{"compound": "clean W(110) surface", "system": "tetrakis(dimethylamido)hafnium adsorbed on a full inhibitor layer of acetic acid (bound by AcOH → C2H3O2* + ½ H2; 7.4 per nm²), 1.48 nm² cell", "method": "optB88-vdW//r2SCAN+rVV10", "remark": "not checked against measurements", "molecular adsorption energy (negative if bound) [eV]": -0.77}
{"compound": "β-Si3N4(0001) with Cl and NH coverages of 6.0 and 6.0 nm⁻²", "system": "butanethiol adsorbed, 1.50 nm² cell", "method": "optB88-vdW//r2SCAN+rVV10", "remark": "not checked against measurements", "molecular adsorption energy (negative if bound) [eV]": -0.49}
{"compound": "non-crystalline SiO2 with 4.1 surface OH groups per square nanometer", "system": "Mo(CO)6 adsorbed on a full inhibitor layer of pivalic acid (bound by tBuCOOH + OH* → C5H9O2* + H2O; 2.8 per nm²), less one molecule per cell,, 1.45 nm² cell", "method": "rev-vdW-DF2//r2SCAN+rVV10", "remark": "not checked against measurements; one patch of a glass that a learned potential made; the slab has a lower form", "molecular adsorption energy (negative if bound) [eV]": -0.58}
{"compound": "clean Ru(0001) surface", "system": "trimethoxy(propyl)silane adsorbed, 1.01 nm² cell", "method": "r2SCAN+rVV10", "molecular adsorption energy (negative if bound) [eV]": -1.86}
{"compound": "non-crystalline Al2O3 with 7.2 surface OH groups per square nanometer", "system": "(1,3-cyclohexadiene)(p-cymene)ruthenium adsorbed, 1.11 nm² cell", "method": "r2SCAN+rVV10", "remark": "not checked against measurements; includes a surface proton's move; one patch of a glass that a learned potential made; the slab has a lower form", "molecular adsorption energy (negative if bound) [eV]": -1.28}